Simulation summary

According to DFT-r2SCAN, Re (rhenium) (P6_3/mmc) (sheared along [-12-10] on (10-10), cell otherwise free to relax) (remark: in r2SCAN the structure is unstable, or nearly so, even before it's strained) has a shear stress (true) at 15.6% applied shear strain of 13.6 GPa, a shear stress (true) at 17.5% applied shear strain of 14.0 GPa and a shear stress (true) at 21% applied shear strain of 13.6 GPa.
At the DFT-PBEsol level, the band of the O-C stretch of CH3 bonded to O (one mode per cell) at the reacting site after the step MeOH → OMe* + H* (MeOH dissociates at a bond to H) on (2×2)-O/Ru(0001), 0.25 ML in hcp hollow sites (1.0 nm² surface cell) (remark: the product may have lower forms) shows a bond length averaged over the stretching bonds of 1.427 Å.
According to DFT-HSE06, a molybdenum interstitial (Mo(i)) in 4H-carborundum (4H polytype, charge +3, spin 3/2, about C3v symmetry, nucleus: Mo with 6 C at 2.11 to 2.32 Å and 6 Si at 2.27 to 2.56 Å, part of the defect and with the most spin) (remark: transition-metal guests' couplings missed their lab check; the ground state is unsure; the orbital term is left out, and may be large) has a ⁹⁵Mo Fermi contact coupling of 50.1 MHz and a molybdenum-95 axial hyperfine coupling b (A∥ = a + 2b) of -1.78 MHz.
At the rev-vdW-DF2 level, an ordered monolayer of the carboxylic acid C7HF5O2 (R-COOH → RCOO* + H*, R = pentafluorophenyl, H* on a surface anion) on clean (-111) surface of monoclinic HfO2 (packing density 3.44 molecules/nm², 3 per supercell) (remark: this kind of calculation missed its lab check; such changes were mostly too negative) shows a ΔWF upon coating (vacuum-level offset, band bending not included) of -0.38 eV.
At the ωB97M-V//ωB97X-D3(BJ) level, the homogeneous gas reaction in which Sn(C2H5)2(CH3)2 and Zn(C2H5)2 swap ligands to yield Sn(C2H5)3(CH3) and Zn(C2H5)(CH3) shows an Eckart tunneling correction factor for the highest transition state at 100 °C of 1, an Eckart tunneling correction factor for the highest transition state at 200 °C of 1, an Eckart tunneling correction factor for the highest transition state at 300 °C of 1 and an Eckart tunneling correction factor for the highest transition state at 400 °C of 1.
According to PBEsol on r²SCAN geometries, vacancy-mediated migration of chromium in ScAl (Pm-3m) (replacing aluminum, with an aluminum-site vacancy as its partner) (remark: not checked against measurements; the whole cell distorts, so it may depend on the cell's size; an upper bound; activation energies built on it missed their lab check) has a migration energy for three-dimensional diffusion of 2.66 eV and a highest transition-state energy among the impurity hops, referenced to the ground-state impurity–vacancy complex of 1.73 eV.
At the PBEsol ΔSCF on r²SCAN+rVV10 geometries level, a surface Al atom (bonded to 9 Al, and to C of the adsorbate; 0.1 Å above the adsorbate-free surface's top heavy atom) beside reacted hexafluorobutadiene (split into 2 × F (on Al) and C4F4 (on Al)) on pristine aluminum (111) substrate (surface coverage 0.91 nm⁻²) (remark: its lab check passed, but had no case like this; other products may be lower) shows a BE(Al 2p3/2) relative to the Fermi edge with single-line experimental calibration of 72.81 eV and a XPS chemical shift of Al 2p3/2 from the substrate component of 0.16 eV.
At the LAK with a full core hole on r²SCAN geometries level, an O atom (neighbours Ga at 1.83 Å (which has 4 O), Ga at 1.89 Å (4 O), Ga at 2.14 Å (5 O); 1.45 Å from the defect) at an O vacancy (charge +2; the missing O was bonded to 1 In and 2 Ga; nearest metals Ga at 1.7 Å, Ga at 2.3 Å, In at 2.5 Å, Ga at 3.0 Å and Ga at 3.2 Å) in amorphous In-Ga oxide (In:Ga = 1:5) (1 eV broadening, energy scale calibrated to ZnO's measured peak) (remark: not checked against measurements; a learned potential made the glass) shows a cross section at the 1st of 3 maxima in the O K-edge NEXAFS spectrum of 1.34 Mb, an oxygen K-edge photoabsorption cross section at peak 2 of 3 of 0.55 Mb and an absolute height of the 3rd of 3 oxygen K-edge absorption peaks of 0.55 Mb.
According to DFT-r2SCAN, a Zn atom (bonded to 4 O; 3.39 Å from the defect) at an O vacancy with one H 2.3 Å away (charge +1; as H on metal; the missing O was bonded to 1 In, 1 Ga and 2 Zn; the metals nearest to the vacant site are Ga at 2.0 Å, Zn at 2.2 Å, Zn at 2.4 Å, In at 3.0 Å and Ga at 3.1 Å) in amorphous InGaZnO4 (remark: such values missed their lab check; a learned potential made the glass; the sign means little, as η is near 1) has a C_Q (e²qQ/h) of ⁶⁷Zn of 27.6 MHz and a quadrupole asymmetry parameter η of 0.92.
At the DFT-r2SCAN level, a Zn atom (bonded to 5 O; to 4 O without the defect; 3.74 Å from the defect) at interstitial H (charge -1; as a hydroxyl; nearest metals Ga at 2.3 Å, Zn at 2.4 Å, Zn at 2.6 Å, Zn at 2.7 Å and Zn at 3.0 Å) in amorphous Ga-Zn mixed oxide with a molar Ga-to-Zn ratio of 1:2 (remark: not checked against measurements; a learned potential made the glass; metals trap two of the electrons, and in HSE06 such forms are almost never as stable as charge +1; includes a lasting rearrangement of the glass; without the cell's charged background, about 0.2 eV higher per unit of positive charge; with the core hole its sign may differ) shows an initial-state Zn 1s core-level shift (CLS) from the mean Zn binding energy in the defect-free film of -0.01 eV and a defect-induced initial-state shift in the Zn 1s binding energy of the same atom of -0.09 eV.
At the PW6B95-D3(BJ)//ωB97X-D3(BJ) level, the gas-phase oxidative addition IrCp + HI → IrHCpI (remark: the same calculation in ωB97M-V missed its lab check on transition metals' reaction enthalpies; strong spin-orbit coupling is left out) shows a reaction enthalpy ΔHr (298 K) of -376.6 kJ mol⁻¹.
At the HISS level, the oxygen vacancy near the interface between nitrided SiO2 and the polar faces of 4H-SiC (0.4 Å into the amorphous SiO2 from interface 1, the Si face, (0001), of 4H-SiC against nitrided SiO2, total charge 0, reaction: Si-Si + HCl → Si-Cl + H-Si) (remark: one path at one site in one model; may include a change elsewhere in the stack; not checked against measurements) shows an initial-state energy relative to the isolated neutral site and gas-phase HCl of 0.36 eV, a saddle-point energy relative to the neutral site and HCl at infinite separation of 1.29 eV and a final-state energy relative to the isolated neutral site and gas-phase HCl of -0.81 eV.
At the PBEsol on HSE06 geometries level, a calcium-on-gallium substitution next to a phosphorus-on-nitrogen substitution (CaGa–PN) in wurtzite gallium mononitride (charge 0, spin 1/2, about C3v symmetry, nucleus: Ca with 4 N at 2.18 to 2.58 Å and 1 P at 2.61 Å, part of the defect, 2.61 Å from the atom with the most spin) (remark: the isotropic part lacks core polarization) shows a ⁴³Ca Fermi contact coupling of -7.59 MHz and an anisotropic ⁴³Ca hyperfine constant b (A∥ = a + 2b) of -4.77 MHz.
According to DFT-HSE06, a carbon-on-nitrogen substitution next to a magnesium-on-aluminum substitution (CN–MgAl) in wurtzite aluminium nitride (P6_3mc) (charge +1, spin 1/2, about C1 symmetry, nucleus: N with 1 C at 1.59 Å and 3 Al at 1.83 to 1.99 Å, 1.59 Å from the atom with the most spin) (remark: this charge is never the stable one) has a net p-electron spin within the atom's projector augmented-wave sphere of 0.051 electrons.
According to r²SCAN on r²SCAN+rVV10 geometries, a Si atom (bonded to 2 H and 2 I, and to O of the surface) of intact adsorbed SiH2I2 on bare MgO(100) (coverage 0.71 per nm²) has an atoms-in-molecules (AIM) charge on Si in the ground state of 2.51 e, a q_Bader(Si) with the core hole (hole charge included) of 1.62 e and an adsorbate's uptake of Bader electrons in response to core ionisation (overstates the charge transfer) of 0.30.
According to DFT-r2SCAN, a Ga atom (bonded to 4 O; 3.51 Å from the defect) at an O vacancy holding one H (charge -1; as H on metal; the missing O was bonded to 4 Zn; nearest metals Zn at 1.9 Å, Zn at 2.0 Å, Zn at 2.1 Å, Zn at 2.2 Å and Zn at 3.4 Å) in amorphous Ga-Zn mixed oxide with a molar Ga-to-Zn ratio of 1:5 (remark: not checked against measurements; a learned potential made the glass; it may ionize in a larger cell; metals trap two of the electrons, and in HSE06 such forms are almost never as stable as charge +1; without the cell's charged background, about 0.2 eV higher per unit of positive charge; with the core hole its sign may differ) has an initial-state Ga 1s core-level shift (CLS) from the mean Ga binding energy in the defect-free film of -0.35 eV and a defect-induced initial-state shift in the Ga 1s binding energy of the same atom of -0.05 eV.